tetragonal Sc₂Fe₂Ba₃As₂O₅ (I4/mmm) was studied in r2SCAN, where its calculated band gap equals 0.61 eV.